First-principles data

r2SCAN+rVV10 predicts that gadolinium-doped Al0.67Sc0.33N, hexagonal BN-like polymorph with planarity enforced, 4.17% cation-site doping (stress-free, one quasi-random Al30Sc16Gd2N48 cell) has a cell volume per cation of 22.49 Å3 and a c/a ratio of 1.257.

r2SCAN+rVV10 predicts that HfO2, polar orthorhombic phase (Pca21) ((001) film at +1% biaxial strain) has a cell volume per cation of 33.57 Å3, an avg. polar displacement of anions vs. ideal fluorite lattice sites of 0.277 Å and a (σxx + σyy)/2 with z along the plane normal, tensile positive of 4.8 GPa.

r2SCAN+rVV10 gives P42/nmc Hf0.5Zr0.5O2 containing 6.25 cation% Al, 6.25 cation% Ga and compensating vacancies on 3.12% of O sites (stress-free, one quasi-random Hf14Zr14Al2Ga2O62 cell) (remark: the tetragonal cell is distorted, and is tetragonal only on average) a cell volume per cation of 33.27 Å3.

r2SCAN+rVV10 gives Pbcn Hf0.5Zr0.5O2 with Sn on 6.25% of cation sites and uncompensated O vacancies on 3.12% of O sites (stress-free, one quasi-random Hf15Zr15Sn2O62 cell) a cell volume per cation of 36.13 Å3.

r2SCAN+rVV10 gives La-doped monoclinic Hf0.5Zr0.5O2 (P21/c) with La on 6.25% of cation sites and charge-compensating vacancies on 1.56% of O sites (clamped to the polar phase's (111) plane at -3% biaxial strain, in its own lowest orientation, one quasi-random Hf15Zr15La2O63 cell) a cell volume per cation of 34.24 Å3 and a (σxx + σyy)/2 with z along the plane normal, tensile positive of -6.4 GPa.

r2SCAN+rVV10 gives Al-doped polar orthorhombic HfO2 (Pca2₁) with Al on 6.25% of cation sites and charge-compensating vacancies on 1.56% of O sites (stress-free, one quasi-random Hf30Al2O63 cell, uniform polarization reversal with oxygen crossing the cation planes, through Pbcm) a volume per cation site (TS) of 32.03 Å3 and a calculated band gap (at the transition state) of 4.00 eV.

r2SCAN+rVV10 predicts that B3-type Al0.75Sc0.25N:Ge with cation-site occupancies of 12.5% Ge and 4.17% compensating vacancies (stress-free, one quasi-random Al28Sc12Ge6N48 cell) has a cell volume per cation of 22.89 Å3.

r2SCAN+rVV10 predicts that zinc blende AlN with Zn on 8.33% of the cation sites and Ti on 8.33% of the cation sites (stress-free, one quasi-random Al40Zn4Ti4N48 cell) has a cell volume per cation of 21.31 Å3.